Relaxed structures from a DFT study of these cases:
- interstitial C in LaSi2 (I41/amd)
- interstitial C next to a vacancy of La in LaSi2 (I41/amd)
- off-center C on Si's site in LaSi2 (I41/amd)

They can include metastable forms and reference structures, such as a clean host or a free molecule. Learned potentials proposed many of the starting structures, and made any amorphous part.

A periodic cell (CLa72Si144), relaxed in r2SCAN:
217
Lattice="13.1152 -13.1152 0 -13.1152 -13.1152 0 0 -13.1152 -13.7244" pbc="T T T"
La -6.555 -28.422 -13.722
La -10.833 -23.996 -13.665
La -6.553 -24.036 -13.723
La 2.278 -15.334 -13.659
Si -4.366 -30.627 -12.567
Si 0.007 -30.616 -12.565
Si 4.377 -30.599 -12.56
Si -4.37 -26.229 -12.566
Si 0.006 -26.23 -12.567
Si 4.378 -26.23 -12.557
Si 4.375 -21.861 -12.559
Si 8.775 -21.891 -12.567
Si -4.364 -21.832 -12.566
Si 0.007 -21.842 -12.562
Si -4.341 -17.454 -12.568
Si 0.016 -34.985 -12.549
Si -8.724 -26.229 -12.494
Si 8.767 -26.234 -12.544
Si -8.719 -21.83 -12.545
Si 0.017 -17.48 -12.545
Si 4.392 -17.512 -12.543
Si 0.073 -13.132 -12.314
Si -4.362 -32.818 -11.473
Si 0.005 -32.799 -11.465
Si 4.378 -32.771 -11.458
Si -4.366 -28.431 -11.493
Si 0.003 -28.424 -11.484
Si 4.379 -28.417 -11.465
Si 8.773 -28.403 -11.458
Si 8.779 -24.061 -11.466
Si -4.365 -24.028 -11.492
Si 0.003 -24.036 -11.483
Si 4.379 -24.043 -11.463
Si 0.004 -19.66 -11.46
Si 4.377 -19.688 -11.457
Si -4.361 -19.641 -11.472
Si -8.706 -28.433 -11.432
Si -13.074 -24.022 -11.393
Si -8.704 -24.025 -11.431
Si 0.041 -15.338 -11.384
La -2.183 -30.622 -10.317
La 2.191 -30.602 -10.3
La -6.542 -26.23 -10.293
La -2.185 -26.23 -10.324
La 2.189 -26.23 -10.3
La 6.568 -26.231 -10.293
La 2.19 -21.86 -10.297
La 6.57 -21.874 -10.303
La 10.942 -21.871 -10.291
La -10.911 -21.841 -10.274
La -6.547 -21.828 -10.298
La -2.183 -21.839 -10.313
La -6.547 -17.473 -10.301
La -2.175 -17.477 -10.288
La 2.205 -17.505 -10.27
La 6.566 -17.516 -10.299
La -2.179 -13.118 -10.246
La 2.236 -13.115 -10.202
Si -4.38 -28.443 -9.166
Si 0.004 -28.427 -9.15
Si -4.377 -24.017 -9.164
Si 0.003 -32.791 -9.127
Si 4.373 -28.414 -9.128
Si -8.74 -24.019 -9.106
Si 0.002 -24.035 -9.149
Si 4.372 -24.047 -9.125
Si 8.746 -24.045 -9.124
Si -8.741 -19.651 -9.122
Si -4.37 -19.652 -9.132
Si 0.002 -19.67 -9.121
Si 4.374 -19.696 -9.121
Si 8.745 -19.694 -9.135
Si -4.373 -15.302 -9.118
Si 0.014 -15.315 -9.062
Si 4.376 -15.325 -9.106
Si 0.014 -10.918 -9.069
Si -2.2 -28.43 -8.094
Si -2.2 -24.033 -8.086
Si 2.187 -28.417 -8.037
Si -6.561 -24.019 -8.049
Si 2.183 -24.045 -8.031
Si 6.558 -24.047 -8.03
Si -10.931 -19.652 -8.023
Si -6.56 -19.651 -8.034
Si -2.189 -19.676 -8.029
Si 2.184 -19.694 -8.021
Si 6.555 -19.696 -8.035
Si 10.927 -19.67 -8.034
Si -6.559 -15.299 -8.028
Si -2.189 -15.312 -8.005
Si 2.194 -15.328 -7.99
Si 6.553 -15.325 -8.049
Si -2.188 -10.92 -8.007
Si 2.192 -10.902 -7.992
La -4.422 -26.23 -6.953
La -0.011 -30.593 -6.867
La -0.006 -26.233 -6.91
La 4.361 -26.231 -6.863
La -0.013 -21.871 -6.865
La 4.36 -21.874 -6.853
La 8.739 -21.86 -6.858
La -8.754 -21.828 -6.858
La -4.39 -21.841 -6.882
La -8.754 -17.473 -6.854
La -4.377 -17.486 -6.855
La 4.363 -17.516 -6.857
La 8.725 -17.505 -6.886
La -4.374 -13.115 -6.855
La 4.356 -13.115 -6.862
La -0.002 -17.507 -6.839
La -0.001 -13.115 -6.831
La -0.003 -8.724 -6.842
Si -2.227 -28.454 -5.771
Si -2.227 -24.022 -5.763
Si 2.156 -28.403 -5.697
Si 2.151 -24.061 -5.689
Si -6.597 -24.025 -5.724
Si 6.55 -24.043 -5.693
Si -6.564 -19.656 -5.698
Si -2.191 -19.684 -5.691
Si 2.176 -19.703 -5.682
Si 6.552 -19.688 -5.699
Si 10.925 -19.66 -5.696
Si -10.94 -19.641 -5.683
Si -6.565 -15.301 -5.691
Si -2.189 -15.309 -5.672
Si 2.18 -15.316 -5.663
Si 6.52 -15.318 -5.723
Si -2.189 -10.92 -5.673
Si 2.179 -10.913 -5.664
Si -2.259 -26.247 -4.842
Si 6.538 -13.114 -4.661
Si 2.162 -26.234 -4.611
Si -2.202 -21.87 -4.607
Si 2.155 -21.891 -4.588
Si 6.554 -21.861 -4.596
Si -6.582 -21.83 -4.611
Si -10.96 -17.454 -4.588
Si -6.563 -17.484 -4.595
Si -2.193 -17.501 -4.591
Si 2.18 -17.512 -4.589
Si 6.538 -17.512 -4.612
Si 10.912 -17.48 -4.611
Si -6.563 -13.114 -4.599
Si -2.192 -13.115 -4.588
Si 2.184 -13.114 -4.589
Si -2.192 -8.727 -4.593
Si 2.178 -8.716 -4.589
La -4.468 -23.996 -3.49
La 8.651 -15.334 -3.496
La -0.096 -28.259 -3.388
La -0.095 -24.204 -3.385
La 4.37 -24.045 -3.428
La -8.753 -19.657 -3.429
La -4.379 -19.686 -3.43
La -0.008 -19.709 -3.42
La 4.366 -19.686 -3.43
La 8.738 -19.657 -3.431
La -8.744 -15.301 -3.43
La -4.384 -15.303 -3.427
La -0.003 -15.311 -3.419
La 4.369 -15.307 -3.433
La -4.383 -10.925 -3.427
La -0.003 -10.917 -3.419
La 4.367 -10.921 -3.433
La -0.009 -6.517 -3.42
Si 10.522 -13.051 -2.584
Si -2.19 -21.926 -2.264
Si 2.182 -21.885 -2.257
Si -6.559 -17.492 -2.26
Si -2.189 -17.507 -2.258
Si 2.187 -17.499 -2.258
Si 6.55 -17.491 -2.27
Si 10.923 -17.407 -2.268
Si -10.819 -13.127 -2.262
Si -6.592 -13.114 -2.262
Si -2.19 -13.114 -2.255
Si 2.204 -13.114 -2.255
Si 6.547 -13.112 -2.322
Si -6.557 -8.737 -2.262
Si -2.188 -8.72 -2.26
Si 2.186 -8.728 -2.258
Si 6.547 -8.734 -2.268
Si 2.183 -4.341 -2.255
C -1.093 -26.344 -1.716
Si -4.368 -21.885 -1.174
Si 0.005 -21.926 -1.167
Si 4.382 -21.85 -1.163
Si -8.736 -17.491 -1.161
Si -4.373 -17.499 -1.173
Si 0.003 -17.507 -1.173
Si 4.373 -17.492 -1.171
Si 8.746 -17.457 -1.176
Si -4.39 -13.114 -1.176
Si 0.005 -13.114 -1.177
Si 4.406 -13.114 -1.169
Si 8.633 -13.127 -1.169
Si -4.372 -8.728 -1.173
Si 0.002 -8.72 -1.171
Si 4.371 -8.737 -1.169
Si 0.006 -4.292 -1.163
Si -8.733 -13.112 -1.109
Si 0.407 -26.166 -0.847
La -2.177 -19.709 -0.011
La 2.193 -19.686 -0.002
La 6.567 -19.657 -0.003
La -2.183 -15.311 -0.012
La 2.198 -15.303 -0.004
La 6.558 -15.301 -0.002
La 11.026 -15.144 -0.043
La 11.024 -11.089 -0.047
La -2.183 -10.917 -0.012
La 2.197 -10.925 -0.004
La 6.559 -10.93 -0.003
La 6.564 -6.571 -0.001
La -2.177 -6.517 -0.011
La 2.192 -6.541 0

A periodic cell (CLa72Si144), relaxed in r2SCAN:
217
Lattice="13.1152 -13.1152 0 -13.1152 -13.1152 0 0 -13.1152 -13.7244" pbc="T T T"
La -10.923 -24.033 -13.71
La 10.923 -24.033 -13.71
La -2.192 -19.684 -13.71
La 2.192 -19.684 -13.71
La -2.189 -15.301 -13.709
La 2.189 -15.301 -13.709
Si 0 -34.981 -12.565
Si -4.371 -30.605 -12.565
Si 0 -30.606 -12.57
Si 4.371 -30.605 -12.565
Si -8.739 -26.227 -12.551
Si -4.371 -26.227 -12.565
Si 0 -26.226 -12.57
Si 4.371 -26.227 -12.565
Si 8.739 -26.227 -12.551
Si -8.734 -21.86 -12.555
Si -4.381 -21.858 -12.555
Si 0 -21.851 -12.565
Si 4.381 -21.858 -12.555
Si 8.734 -21.86 -12.555
Si -4.376 -17.49 -12.551
Si 4.376 -17.49 -12.551
Si 0 -17.498 -12.527
Si 0 -13.104 -12.527
Si -4.371 -32.792 -11.466
Si 0 -32.804 -11.488
Si 4.371 -32.792 -11.466
Si -8.736 -28.416 -11.454
Si -4.355 -28.416 -11.475
Si 0 -28.416 -11.485
Si 4.355 -28.416 -11.475
Si 8.736 -28.416 -11.454
Si -8.734 -24.045 -11.456
Si -4.371 -24.04 -11.466
Si 0 -24.028 -11.488
Si 4.371 -24.04 -11.466
Si 8.734 -24.045 -11.456
Si -4.381 -19.672 -11.456
Si 4.381 -19.672 -11.456
Si 0 -37.157 -11.447
Si 0 -19.675 -11.447
Si 0 -15.301 -11.447
La -2.172 -30.616 -10.304
La 2.172 -30.616 -10.304
La -6.546 -26.232 -10.293
La -2.172 -26.217 -10.304
La 2.172 -26.217 -10.304
La 6.546 -26.232 -10.293
La -10.921 -21.877 -10.3
La -6.558 -21.859 -10.287
La 6.558 -21.859 -10.287
La 10.921 -21.877 -10.3
La -2.194 -21.841 -10.3
La 2.194 -21.841 -10.3
La -6.569 -17.485 -10.293
La -2.195 -17.485 -10.285
La 2.195 -17.485 -10.285
La 6.569 -17.485 -10.293
La -2.195 -13.117 -10.285
La 2.195 -13.117 -10.285
Si 0 -32.842 -9.169
Si 0 -28.416 -9.167
Si 0 -23.991 -9.169
Si -4.353 -28.416 -9.136
Si 4.353 -28.416 -9.136
Si -8.731 -24.053 -9.119
Si 8.731 -24.053 -9.119
Si -4.363 -24.042 -9.128
Si 4.363 -24.042 -9.128
Si -8.752 -19.675 -9.128
Si -4.384 -19.664 -9.119
Si 0 -19.659 -9.114
Si 4.384 -19.664 -9.119
Si 8.752 -19.675 -9.128
Si -4.397 -15.301 -9.116
Si 0 -15.301 -9.115
Si 4.397 -15.301 -9.116
Si 0 -10.944 -9.114
Si -2.223 -28.416 -8.085
Si 2.223 -28.416 -8.085
Si -6.539 -24.053 -8.025
Si 6.539 -24.053 -8.025
Si -2.186 -24.012 -8.04
Si 2.186 -24.012 -8.04
Si -10.929 -19.705 -8.04
Si -6.576 -19.664 -8.025
Si -2.196 -19.663 -8.03
Si 2.196 -19.663 -8.03
Si 6.576 -19.664 -8.025
Si 10.929 -19.705 -8.04
Si -6.586 -15.301 -8.033
Si -2.199 -15.301 -8.032
Si 2.199 -15.301 -8.032
Si 6.586 -15.301 -8.033
Si -2.196 -10.94 -8.03
Si 2.196 -10.94 -8.03
La 0 -30.746 -6.86
La -4.333 -26.22 -6.859
La 4.333 -26.22 -6.859
La 0 -26.086 -6.86
La -8.738 -21.87 -6.862
La 8.738 -21.87 -6.862
La -4.377 -21.847 -6.862
La 0 -21.827 -6.862
La 4.377 -21.847 -6.862
La -8.782 -17.497 -6.859
La -4.39 -17.483 -6.857
La 0 -17.484 -6.859
La 4.39 -17.483 -6.857
La 8.782 -17.497 -6.859
La -4.39 -13.119 -6.857
La 0 -13.118 -6.859
La 4.39 -13.119 -6.857
La 0 -8.775 -6.862
C 0 -28.416 -5.88
Si -1.852 -28.416 -5.72
Si 1.852 -28.416 -5.72
Si -6.547 -24.049 -5.691
Si -2.198 -24.003 -5.697
Si 2.198 -24.003 -5.697
Si 6.547 -24.049 -5.691
Si -10.917 -19.714 -5.697
Si -6.568 -19.669 -5.691
Si -2.192 -19.664 -5.696
Si 2.192 -19.664 -5.696
Si 6.568 -19.669 -5.691
Si 10.917 -19.714 -5.697
Si -6.625 -15.301 -5.695
Si -2.197 -15.301 -5.696
Si 2.197 -15.301 -5.696
Si 6.625 -15.301 -5.695
Si -2.192 -10.938 -5.696
Si 2.192 -10.938 -5.696
Si -2.202 -26.196 -4.573
Si 2.202 -26.196 -4.573
Si -6.558 -21.859 -4.599
Si 6.558 -21.859 -4.599
Si -2.189 -21.84 -4.591
Si 2.189 -21.84 -4.591
Si -10.913 -17.522 -4.573
Si -6.582 -17.481 -4.599
Si -2.195 -17.483 -4.6
Si 2.195 -17.483 -4.6
Si 6.582 -17.481 -4.599
Si 10.913 -17.522 -4.573
Si -6.582 -13.121 -4.599
Si -2.195 -13.119 -4.6
Si 2.195 -13.119 -4.6
Si 6.582 -13.121 -4.599
Si -2.189 -8.762 -4.591
Si 2.189 -8.762 -4.591
La -4.371 -24.042 -3.425
La 0 -24.021 -3.422
La 4.371 -24.042 -3.425
La -8.744 -19.675 -3.425
La -4.381 -19.67 -3.433
La 0 -19.665 -3.431
La 4.381 -19.67 -3.433
La 8.744 -19.675 -3.425
La -8.824 -15.301 -3.449
La -4.394 -15.301 -3.442
La 0 -15.301 -3.44
La 4.394 -15.301 -3.442
La 8.824 -15.301 -3.449
La -4.381 -10.932 -3.433
La 0 -10.937 -3.431
La 4.381 -10.932 -3.433
La 0 -6.581 -3.422
La 0 -28.416 -3.315
Si -2.191 -21.853 -2.257
Si 2.191 -21.853 -2.257
Si -6.574 -17.478 -2.265
Si -2.192 -17.484 -2.267
Si 2.192 -17.484 -2.267
Si 6.574 -17.478 -2.265
Si -6.574 -13.124 -2.265
Si -2.192 -13.118 -2.267
Si 2.192 -13.118 -2.267
Si 6.574 -13.124 -2.265
Si -6.558 -8.743 -2.264
Si -2.191 -8.749 -2.257
Si 2.191 -8.749 -2.257
Si 6.558 -8.743 -2.264
Si -10.937 -13.094 -2.232
Si 10.937 -13.094 -2.232
Si -2.178 -4.392 -2.232
Si 2.178 -4.392 -2.232
Si -4.376 -21.854 -1.166
Si 4.376 -21.854 -1.166
Si 0 -21.849 -1.173
Si -8.751 -17.479 -1.159
Si -4.38 -17.483 -1.175
Si 0 -17.484 -1.179
Si 4.38 -17.483 -1.175
Si 8.751 -17.479 -1.159
Si -8.751 -13.123 -1.159
Si -4.38 -13.119 -1.175
Si 0 -13.118 -1.179
Si 4.38 -13.119 -1.175
Si 8.751 -13.123 -1.159
Si 0 -8.753 -1.173
Si -4.376 -8.748 -1.166
Si 4.376 -8.748 -1.166
Si 0 -26.188 -1.128
Si 0 -4.415 -1.128
La -6.558 -19.67 -0.002
La -2.193 -19.671 -0.008
La 2.193 -19.671 -0.008
La 6.558 -19.67 -0.002
La -6.559 -15.301 0
La -2.19 -15.301 -0.012
La 2.19 -15.301 -0.012
La 6.559 -15.301 0
La -6.558 -10.932 -0.002
La -2.193 -10.931 -0.008
La 2.193 -10.931 -0.008
La 6.558 -10.932 -0.002

A periodic cell (CLa71Si144), relaxed in r2SCAN:
216
Lattice="13.1152 -13.1152 0 -13.1152 -13.1152 0 0 -13.1152 -13.7244" pbc="T T T"
La -6.593 -28.404 -13.714
La -2.195 -28.413 -13.715
La 2.194 -28.414 -13.712
La 6.571 -28.414 -13.715
La 2.187 -24.035 -13.723
La 2.196 -19.684 -13.721
La 6.543 -19.658 -13.722
La 2.029 -15.177 -13.668
Si -0.201 -12.786 -12.858
Si -0.002 -34.949 -12.617
Si -4.384 -30.595 -12.553
Si 4.372 -30.603 -12.554
Si 8.796 -26.266 -12.568
Si -8.807 -26.216 -12.564
Si -4.389 -26.232 -12.557
Si 4.378 -26.229 -12.556
Si -4.381 -21.854 -12.557
Si 4.376 -21.856 -12.554
Si 8.731 -21.857 -12.556
Si -8.738 -21.849 -12.565
Si 0.001 -21.824 -12.558
Si 0.02 -17.571 -12.551
Si -4.369 -17.476 -12.557
Si -0.001 -30.617 -12.549
Si -0.001 -26.23 -12.55
Si 4.348 -17.481 -12.549
C 0.429 -14.114 -11.891
Si 0.05 -37.05 -11.497
Si -4.376 -32.783 -11.465
Si 0 -32.815 -11.457
Si 4.374 -32.786 -11.46
Si -4.389 -28.417 -11.456
Si -0.002 -28.421 -11.461
Si 4.387 -28.419 -11.464
Si 8.772 -24.087 -11.485
Si -8.756 -24.038 -11.465
Si -4.382 -24.046 -11.469
Si -0.002 -24.03 -11.472
Si 4.38 -24.044 -11.468
Si -4.386 -19.666 -11.469
Si 4.379 -19.676 -11.456
Si -4.266 -15.317 -11.478
Si 4.303 -15.304 -11.452
Si -0.003 -19.671 -11.42
Si -0.201 -15.624 -11.232
La -2.02 -13.226 -10.399
La -2.187 -30.608 -10.29
La 2.182 -30.609 -10.291
La -6.582 -26.237 -10.297
La -2.196 -26.236 -10.3
La 2.19 -26.235 -10.302
La 6.575 -26.242 -10.308
La -6.571 -21.863 -10.294
La -2.195 -21.859 -10.3
La 2.193 -21.859 -10.293
La 6.568 -21.863 -10.296
La 10.933 -21.863 -10.306
La -10.917 -21.849 -10.292
La -2.239 -17.561 -10.276
La -6.563 -17.493 -10.295
La 6.548 -17.489 -10.29
La 2.107 -13.183 -10.286
La 2.22 -17.563 -10.233
Si 8.772 -24.081 -9.155
Si 0.002 -32.79 -9.123
Si -4.381 -28.421 -9.12
Si -0.003 -28.42 -9.124
Si 4.373 -28.422 -9.127
Si -8.757 -24.057 -9.13
Si 4.392 -24.05 -9.136
Si -4.392 -24.049 -9.137
Si -0.002 -24.045 -9.138
Si -8.746 -19.671 -9.123
Si -4.403 -19.689 -9.127
Si 0.004 -19.685 -9.084
Si 4.397 -19.687 -9.115
Si 8.748 -19.675 -9.131
Si -4.373 -15.313 -9.148
Si 4.381 -15.322 -9.107
Si 0.013 -10.952 -9.146
Si 0.055 -15.425 -8.94
Si 6.584 -24.059 -8.052
Si -2.201 -24.043 -8.063
Si 2.197 -24.048 -8.061
Si -2.163 -10.982 -8.063
Si -2.192 -28.417 -8.024
Si 2.182 -28.417 -8.033
Si -6.575 -24.051 -8.032
Si -10.93 -19.674 -8.025
Si -6.575 -19.672 -8.027
Si -2.204 -19.696 -8.02
Si 2.208 -19.702 -8.013
Si 6.576 -19.677 -8.027
Si 10.931 -19.687 -8.035
Si -6.561 -15.308 -8.032
Si -2.186 -15.345 -8.003
Si 6.558 -15.306 -8.013
Si 2.183 -10.938 -8.021
Si 2.236 -15.347 -7.949
La -0.005 -30.605 -6.855
La -4.381 -26.228 -6.868
La -0.007 -26.223 -6.878
La 4.383 -26.23 -6.88
La -8.751 -21.857 -6.862
La -4.401 -21.857 -6.873
La 0.001 -21.864 -6.871
La 4.401 -21.866 -6.873
La 8.761 -21.882 -6.884
La -8.755 -17.49 -6.857
La -4.392 -17.496 -6.859
La 8.754 -17.493 -6.854
La -4.357 -13.136 -6.882
La 0.012 -13.142 -6.852
La 4.375 -13.124 -6.851
La 0.006 -8.76 -6.873
La 0.005 -17.538 -6.782
La 4.402 -17.507 -6.833
Si -2.191 -28.41 -5.686
Si 2.176 -28.416 -5.697
Si 6.581 -24.052 -5.715
Si -6.57 -24.039 -5.693
Si -2.214 -24.022 -5.737
Si 2.21 -24.03 -5.735
Si -10.937 -19.674 -5.688
Si -6.576 -19.667 -5.691
Si -2.211 -19.667 -5.691
Si 2.211 -19.676 -5.685
Si 6.587 -19.681 -5.691
Si 10.935 -19.689 -5.7
Si -6.563 -15.302 -5.696
Si -2.19 -15.321 -5.676
Si 6.573 -15.302 -5.674
Si -2.178 -10.946 -5.719
Si 2.187 -10.927 -5.687
Si 2.21 -15.322 -5.629
Si 2.195 -26.205 -4.65
Si -2.196 -26.187 -4.625
Si -6.572 -21.851 -4.601
Si 6.583 -21.862 -4.613
Si -2.21 -21.843 -4.623
Si 2.211 -21.849 -4.621
Si -10.94 -17.49 -4.584
Si -6.579 -17.481 -4.59
Si -2.214 -17.491 -4.574
Si 2.217 -17.499 -4.559
Si 6.587 -17.492 -4.58
Si 10.933 -17.505 -4.582
Si -6.558 -13.115 -4.608
Si -2.187 -13.121 -4.599
Si 2.197 -13.115 -4.58
Si 6.566 -13.106 -4.585
Si -2.179 -8.758 -4.611
Si 2.182 -8.741 -4.595
La 0 -23.973 -3.525
La 4.392 -24.025 -3.46
La -0.023 -28.394 -3.422
La -4.381 -24.015 -3.444
La -8.757 -19.661 -3.422
La -4.399 -19.656 -3.431
La 0 -19.652 -3.438
La 4.403 -19.668 -3.43
La 8.759 -19.682 -3.427
La -8.763 -15.286 -3.425
La -4.383 -15.297 -3.425
La -0.003 -15.303 -3.412
La 4.398 -15.301 -3.405
La 8.776 -15.291 -3.399
La -4.364 -10.935 -3.441
La -0.001 -10.933 -3.433
La 4.373 -10.921 -3.425
La -0.004 -6.559 -3.423
Si -2.19 -26.243 -2.308
Si 2.207 -26.179 -2.328
Si -2.204 -21.816 -2.294
Si 2.207 -21.816 -2.292
Si -6.589 -17.47 -2.251
Si 10.929 -17.424 -2.259
Si -6.567 -13.112 -2.27
Si -2.191 -13.117 -2.261
Si -6.542 -8.747 -2.275
Si -2.187 -8.741 -2.269
Si 2.185 -8.741 -2.259
Si 6.545 -8.73 -2.265
Si -2.199 -17.478 -2.244
Si 2.2 -17.48 -2.233
Si 6.606 -17.485 -2.245
Si 2.192 -13.115 -2.246
Si 6.594 -13.104 -2.248
Si 2.136 -4.348 -2.247
Si 0.015 -26.107 -1.389
Si -4.397 -21.824 -1.174
Si 0.001 -21.828 -1.229
Si 4.398 -21.842 -1.184
Si -8.793 -17.452 -1.157
Si -4.392 -17.475 -1.162
Si -0.003 -17.482 -1.16
Si 4.403 -17.487 -1.162
Si 8.783 -17.476 -1.155
Si -8.753 -13.09 -1.181
Si -4.381 -13.112 -1.169
Si -0.003 -13.112 -1.162
Si 4.393 -13.107 -1.165
Si 8.782 -13.102 -1.17
Si -4.368 -8.755 -1.169
Si -0.002 -8.748 -1.169
Si 4.371 -8.737 -1.165
Si -0.043 -4.326 -1.156
La -2.23 -23.941 -0.05
La 2.223 -23.945 -0.065
La -2.193 -19.663 -0.004
La 2.194 -19.666 -0.003
La -6.568 -10.926 -0.004
La -2.188 -10.922 -0.003
La 6.559 -10.912 0.001
La -6.559 -6.569 -0.002
La -2.192 -6.577 0

A periodic cell (CLa71Si144), relaxed in r2SCAN:
216
Lattice="13.1152 -13.1152 0 -13.1152 -13.1152 0 0 -13.1152 -13.7244" pbc="T T T"
La 2.178 -32.794 -13.723
La -10.892 -28.416 -13.721
La -6.544 -28.416 -13.72
La 2.172 -28.416 -13.72
La 6.521 -28.416 -13.721
La -10.912 -24.032 -13.717
La -6.55 -24.038 -13.723
La 2.178 -24.038 -13.723
La 6.54 -24.032 -13.717
La -6.575 -19.685 -13.717
La 2.203 -19.685 -13.717
La 6.565 -19.679 -13.723
Si -0.007 -34.999 -12.553
Si -4.363 -30.603 -12.555
Si -0.008 -30.603 -12.555
Si 4.357 -30.608 -12.55
Si 8.729 -26.266 -12.551
Si -8.729 -26.224 -12.55
Si -4.363 -26.23 -12.555
Si -0.008 -26.23 -12.555
Si 4.357 -26.224 -12.55
Si -8.743 -21.859 -12.552
Si 4.372 -21.859 -12.552
Si 8.75 -21.884 -12.553
Si -4.365 -21.833 -12.553
Si -0.007 -21.833 -12.553
Si -4.386 -17.451 -12.551
Si 0.014 -17.451 -12.551
Si 4.386 -17.493 -12.55
Si 0.014 -13.151 -12.551
Si -4.364 -32.793 -11.463
Si -0.007 -32.793 -11.463
Si 4.361 -32.793 -11.455
Si -8.737 -28.416 -11.466
Si -4.367 -28.416 -11.453
Si -0.005 -28.416 -11.453
Si 4.365 -28.416 -11.466
Si 8.743 -24.082 -11.468
Si -8.733 -24.04 -11.455
Si -4.364 -24.04 -11.463
Si -0.007 -24.04 -11.463
Si 4.361 -24.04 -11.455
Si 4.382 -19.677 -11.455
Si -4.373 -19.635 -11.468
Si 0.001 -19.635 -11.468
Si -4.317 -15.301 -11.471
Si -0.055 -15.301 -11.471
Si 0.001 -10.967 -11.468
La -2.186 -30.598 -10.286
La 2.179 -30.605 -10.294
La -6.55 -26.227 -10.294
La -2.186 -26.234 -10.286
La 2.179 -26.227 -10.294
La 6.542 -26.228 -10.29
La -10.933 -21.858 -10.292
La -6.554 -21.859 -10.292
La -2.186 -21.854 -10.295
La 2.182 -21.859 -10.292
La 6.561 -21.858 -10.292
La 10.929 -21.863 -10.295
La -6.573 -17.489 -10.29
La -2.186 -17.465 -10.325
La 2.201 -17.489 -10.29
La 6.565 -17.49 -10.294
La -2.186 -13.137 -10.325
La 2.201 -13.113 -10.29
Si -0.003 -32.781 -9.127
Si -4.367 -28.416 -9.115
Si -0.005 -28.416 -9.115
Si 4.373 -28.416 -9.129
Si -4.369 -24.051 -9.127
Si -0.003 -24.051 -9.127
Si -8.744 -24.039 -9.121
Si 4.373 -24.039 -9.121
Si 8.74 -24.045 -9.135
Si -8.743 -19.678 -9.121
Si -4.375 -19.673 -9.135
Si 0.004 -19.673 -9.135
Si 4.371 -19.678 -9.121
Si 8.746 -19.666 -9.127
Si -4.395 -15.301 -9.147
Si 0.023 -15.301 -9.147
Si 4.37 -15.301 -9.129
Si 0.004 -10.93 -9.135
Si -2.186 -15.301 -8.05
Si -2.186 -28.416 -7.998
Si 2.194 -28.416 -8.043
Si -2.186 -24.054 -8.027
Si -6.557 -24.049 -8.031
Si 2.185 -24.049 -8.031
Si 6.561 -24.04 -8.032
Si -10.93 -19.668 -8.031
Si -6.554 -19.677 -8.032
Si -2.186 -19.666 -8.037
Si 2.183 -19.677 -8.032
Si 6.558 -19.668 -8.031
Si 10.929 -19.663 -8.027
Si -6.564 -15.301 -8.022
Si 2.192 -15.301 -8.022
Si 6.55 -15.301 -8.043
Si -2.186 -10.936 -8.037
Si 2.183 -10.925 -8.032
La 4.389 -26.224 -6.866
La -8.743 -21.859 -6.858
La -4.368 -21.865 -6.865
La -0.004 -21.865 -6.865
La 4.372 -21.859 -6.858
La 8.748 -21.852 -6.865
La -8.726 -17.493 -6.866
La -4.367 -17.488 -6.873
La -0.004 -17.488 -6.873
La 4.354 -17.493 -6.866
La -4.367 -13.114 -6.873
La -0.004 -13.114 -6.873
La 4.354 -13.109 -6.866
La -0.004 -8.737 -6.865
La 0.002 -30.588 -6.84
La -4.374 -26.244 -6.84
La 0.002 -26.244 -6.84
La 8.741 -17.473 -6.84
Si -2.186 -28.416 -5.658
Si 2.239 -28.416 -5.722
Si -2.186 -24.084 -5.685
Si -6.564 -24.049 -5.694
Si 2.192 -24.049 -5.694
Si 6.571 -24.036 -5.695
Si -10.923 -19.668 -5.694
Si -6.544 -19.681 -5.695
Si -2.186 -19.697 -5.697
Si 2.173 -19.681 -5.695
Si 6.552 -19.668 -5.694
Si 10.929 -19.633 -5.685
Si -6.542 -15.301 -5.689
Si -2.186 -15.301 -5.712
Si 2.17 -15.301 -5.689
Si 6.505 -15.301 -5.722
Si -2.186 -10.905 -5.697
Si 2.173 -10.921 -5.695
Si -2.186 -26.188 -4.552
Si 2.224 -26.223 -4.597
Si -6.549 -21.873 -4.596
Si -2.186 -21.892 -4.605
Si 2.177 -21.873 -4.596
Si 6.566 -21.844 -4.596
Si -10.891 -17.494 -4.597
Si -6.541 -17.495 -4.602
Si -2.186 -17.496 -4.615
Si 2.169 -17.495 -4.602
Si 6.519 -17.494 -4.597
Si 10.929 -17.529 -4.552
Si -6.541 -13.107 -4.602
Si -2.186 -13.106 -4.615
Si 2.169 -13.107 -4.602
Si 6.519 -13.108 -4.597
Si -2.186 -8.71 -4.605
Si 2.177 -8.729 -4.596
La 0.16 -28.416 -3.4
La -4.402 -24.057 -3.426
La 0.03 -24.057 -3.426
La 4.389 -24.037 -3.432
La -8.726 -19.68 -3.432
La -4.364 -19.687 -3.429
La -0.008 -19.687 -3.429
La 4.354 -19.68 -3.432
La 8.714 -19.66 -3.426
La -8.706 -15.301 -3.427
La -4.361 -15.301 -3.435
La -0.011 -15.301 -3.435
La 4.335 -15.301 -3.427
La 8.583 -15.301 -3.4
La -4.364 -10.915 -3.429
La -0.008 -10.915 -3.429
La 4.354 -10.922 -3.432
La 0.03 -6.545 -3.426
C 10.929 -15.301 -2.531
Si -2.186 -21.932 -2.262
Si 2.184 -21.861 -2.26
Si -6.54 -17.491 -2.267
Si -2.186 -17.497 -2.275
Si 2.169 -17.491 -2.267
Si 6.509 -17.509 -2.257
Si -10.881 -13.093 -2.257
Si -6.54 -13.111 -2.267
Si -2.186 -13.105 -2.275
Si 2.169 -13.111 -2.267
Si 6.509 -13.093 -2.257
Si -6.555 -8.741 -2.26
Si -2.186 -8.67 -2.262
Si 2.184 -8.741 -2.26
Si 6.56 -8.746 -2.26
Si 2.234 -4.394 -2.257
Si 10.929 -17.06 -2.129
Si 10.929 -13.542 -2.129
Si -4.368 -21.87 -1.163
Si -0.004 -21.87 -1.163
Si 4.372 -21.859 -1.166
Si -8.716 -17.493 -1.159
Si -4.363 -17.494 -1.166
Si -0.009 -17.494 -1.166
Si 4.345 -17.493 -1.159
Si -8.716 -13.109 -1.159
Si -4.363 -13.108 -1.166
Si -0.009 -13.108 -1.166
Si 4.345 -13.109 -1.159
Si -4.368 -8.733 -1.163
Si -0.004 -8.733 -1.163
Si 4.372 -8.743 -1.166
Si 0.045 -26.187 -1.145
Si 8.698 -17.53 -1.145
Si 8.698 -13.072 -1.145
Si 0.045 -4.415 -1.145
La -2.186 -19.693 -0.009
La -2.186 -15.301 -0.004
La 10.929 -10.994 -0.006
La -2.186 -10.909 -0.009
La -2.186 -6.493 -0.006
